Computed values

Within rev-vdW-DF2, an ordered monolayer of the phosphonic acid C11H25O4P (R-PO(OH)2 → RPO3H* + ½ H2, R = 11-hydroxyundecyl) on bare Co(0001) (3.17 molecules per nm², 1 per cell) (remark: this kind of calculation missed its lab check; such tilts were far too large) is found to have a tail-group tilt (from surface normal) of 57 deg.